1. Co7Pt [Fm-3m]: DFT-PBEsol bulk modulus 232 GPa
2. K2BeGeCl6 [R3]: DFT-PBEsol bulk modulus 8 GPa
3. FePd2Ni5 [I4/mmm]: DFT-r2SCAN bulk modulus 203 GPa
4. CsAgO [I4/mmm]: DFT-HSE06 bulk modulus 23 GPa
5. Mn3BeSe4 [P-43m]: SevenNet-l3i5 (machine-learned potential) (remark: not the ground state) bulk modulus 65 GPa
6. Ti5MnIr6 [P2/m]: DFT-r2SCAN (remark: not the ground state) bulk modulus 236 GPa
7. Y4AgZn [P4/mmm]: DFT-PBEsol bulk modulus 55 GPa
8. MgScRhPd [F-43m]: DFT-PBEsol bulk modulus 129 GPa